First-principles data

crystal & case & theory & remark & result \\
\hline
4H-SiC & P at the C position adjacent to P at the Si position, 4H polytype, charge +1, spin 1/2, on the hexagonal site of C and the quasi-cubic site of Si, about Cs symmetry, nucleus: C with 1 P at 1.80 Å and 3 Si at 1.90 to 1.91 Å, 1.8 Å from the atom with the most spin & PBEsol on HSE06 geometries & this charge is never the stable one & isotropic HFCC for ¹³C 62.0 MHz; dipolar ¹³C hyperfine coupling constant T (A∥ = a$_{iso}$ + 2T) 1.08 MHz; net spin within the atom's Voronoi cell 0.033 electrons \\
cubic diamond (C) & Ru on a lattice site, charge -1, spin 1/2, about C3v symmetry, nucleus: C with 4 C at 1.49 to 1.55 Å, 2.7 Å from the atom with the most spin, mean of 3 alike & r2SCAN on HSE06 geometries & in a test radical the isotropic part was over 25% off the all-electron value & isotropic HFCC for ¹³C 12.4 MHz; dipolar ¹³C hyperfine coupling constant T (A∥ = a$_{iso}$ + 2T) 1.22 MHz \\